First-principles data

DFT-LDA gives rhombohedral antimony (remark: doubtful) a density of states within about 0.2 eV of the Fermi level of 0.087 states/eV per atom.